First-principles data

scalar-relativistic r2SCAN gives a single gas-phase pair of neutral Al atoms (lowest electronic state found, classical scattering by the repulsive part of the potential, Al striking Al at rest, by laboratory energy) (remark: not checked against measurements) a S_n(E = 200 eV) of 258 eV Å², a S_n(E = 600 eV) of 416 eV Å², a S_n(E = 2000 eV) of 608 eV Å² and a S_n(E = 6000 eV) of 716 eV Å².
scalar-relativistic r2SCAN predicts that an isolated pair of neutral Xe and Os atoms (lowest electronic state found, classical scattering by the repulsive part of the potential, Os striking Xe at rest, by laboratory energy) (remark: not checked against measurements) has a S_n(E = 245 eV) of 689 eV Å², a S_n(E = 735 eV) of 1360 eV Å², a S_n(E = 2449 eV) of 2610 eV Å² and a S_n(E = 7347 eV) of 4400 eV Å².
scalar-relativistic r2SCAN gives an isolated pair of neutral Te and Tl atoms (lowest electronic state found, classical scattering by the repulsive part of the potential, Te striking Tl at rest, by laboratory energy) (remark: not checked against measurements) a S_n(E = 162 eV) of 458 eV Å², a S_n(E = 487 eV) of 914 eV Å², a S_n(E = 1624 eV) of 1780 eV Å² and a S_n(E = 4873 eV) of 2980 eV Å².
scalar-relativistic r2SCAN predicts that an isolated pair of neutral N and Ir atoms (lowest electronic state found, classical scattering by the repulsive part of the potential, N striking Ir at rest, by laboratory energy) (remark: not checked against measurements) has a S_n(E = 107 eV) of 35.5 eV Å², a S_n(E = 322 eV) of 68.2 eV Å², a S_n(E = 1073 eV) of 120 eV Å² and a S_n(E = 3219 eV) of 172 eV Å².
scalar-relativistic r2SCAN gives an isolated pair of neutral O and Sb atoms (lowest electronic state found, classical scattering by the repulsive part of the potential, Sb striking O at rest, by laboratory energy) (remark: not checked against measurements) a S_n(E = 861 eV) of 554 eV Å², a S_n(E = 2583 eV) of 977 eV Å², a S_n(E = 8610 eV) of 1600 eV Å² and a S_n(E = 25831 eV) of 2180 eV Å².
scalar-relativistic r2SCAN gives an isolated pair of neutral Rh and Xe atoms (lowest electronic state found, classical scattering by the repulsive part of the potential, Xe striking Rh at rest, by laboratory energy) (remark: not checked against measurements) a S_n(E = 228 eV) of 605 eV Å², a S_n(E = 683 eV) of 1190 eV Å², a S_n(E = 2276 eV) of 2240 eV Å² and a S_n(E = 6828 eV) of 3640 eV Å².
scalar-relativistic r2SCAN gives a single gas-phase pair of neutral Nb and Hf atoms (Hf → Nb (at rest), vs. E_lab, classical scattering on the repulsive part of V(r), lowest state found) (remark: not checked against measurements) a S_n(E = 292 eV) of 623 eV Å², a S_n(E = 876 eV) of 1250 eV Å², a S_n(E = 2921 eV) of 2440 eV Å² and a S_n(E = 8764 eV) of 4100 eV Å².
scalar-relativistic r2SCAN gives a single gas-phase pair of neutral Na and Tl atoms (Na → Tl (at rest), vs. E_lab, classical scattering on the repulsive part of V(r), lowest state found) (remark: not checked against measurements) a S_n(E = 111 eV) of 79.6 eV Å², a S_n(E = 334 eV) of 144 eV Å², a S_n(E = 1112 eV) of 244 eV Å² and a S_n(E = 3337 eV) of 363 eV Å².
scalar-relativistic r2SCAN gives a single gas-phase pair of neutral P and Zn atoms (P → Zn (at rest), vs. E_lab, classical scattering on the repulsive part of V(r), lowest state found) (remark: not checked against measurements) a S_n(E = 147 eV) of 194 eV Å², a S_n(E = 442 eV) of 346 eV Å², a S_n(E = 1474 eV) of 599 eV Å² and a S_n(E = 4421 eV) of 839 eV Å².
scalar-relativistic r2SCAN predicts that a single gas-phase pair of neutral As and Au atoms (Au → As (at rest), vs. E_lab, classical scattering on the repulsive part of V(r), lowest state found) (remark: not checked against measurements) has a S_n(E = 363 eV) of 693 eV Å², a S_n(E = 1089 eV) of 1380 eV Å², a S_n(E = 3629 eV) of 2600 eV Å² and a S_n(E = 10887 eV) of 4320 eV Å².
scalar-relativistic r2SCAN gives a single gas-phase pair of neutral Cu and Nb atoms (Nb → Cu (at rest), vs. E_lab, classical scattering on the repulsive part of V(r), lowest state found) (remark: not checked against measurements) a S_n(E = 246 eV) of 456 eV Å², a S_n(E = 739 eV) of 866 eV Å², a S_n(E = 2462 eV) of 1640 eV Å² and a S_n(E = 7386 eV) of 2640 eV Å².
scalar-relativistic r2SCAN predicts that a single gas-phase pair of neutral Ar and Pb atoms (Ar → Pb (at rest), vs. E_lab, classical scattering on the repulsive part of V(r), lowest state found) (remark: not checked against measurements) has a S_n(E = 119 eV) of 159 eV Å², a S_n(E = 358 eV) of 286 eV Å², a S_n(E = 1193 eV) of 507 eV Å² and a S_n(E = 3578 eV) of 778 eV Å².
scalar-relativistic r2SCAN gives a single gas-phase pair of neutral Sr and Zr atoms (Sr → Zr (at rest), vs. E_lab, classical scattering on the repulsive part of V(r), lowest state found) (remark: not checked against measurements) a S_n(E = 196 eV) of 492 eV Å², a S_n(E = 588 eV) of 916 eV Å², a S_n(E = 1960 eV) of 1600 eV Å² and a S_n(E = 5881 eV) of 2490 eV Å².
scalar-relativistic r2SCAN gives an isolated pair of neutral Sc and Mn atoms (lowest electronic state found, classical scattering by the repulsive part of the potential, Mn striking Sc at rest, by laboratory energy) (remark: not checked against measurements) a S_n(E = 222 eV) of 316 eV Å², a S_n(E = 667 eV) of 588 eV Å², a S_n(E = 2222 eV) of 1080 eV Å² and a S_n(E = 6666 eV) of 1570 eV Å².
scalar-relativistic r2SCAN gives a single gas-phase pair of neutral Ti and Co atoms (Co → Ti (at rest), vs. E_lab, classical scattering on the repulsive part of V(r), lowest state found) (remark: not checked against measurements) a S_n(E = 223 eV) of 314 eV Å², a S_n(E = 669 eV) of 592 eV Å², a S_n(E = 2231 eV) of 1100 eV Å² and a S_n(E = 6694 eV) of 1680 eV Å².
scalar-relativistic r2SCAN predicts that a single gas-phase pair of neutral Rh and Hg atoms (Hg → Rh (at rest), vs. E_lab, classical scattering on the repulsive part of V(r), lowest state found) (remark: not checked against measurements) has a S_n(E = 295 eV) of 731 eV Å², a S_n(E = 885 eV) of 1430 eV Å², a S_n(E = 2949 eV) of 2760 eV Å² and a S_n(E = 8848 eV) of 4680 eV Å².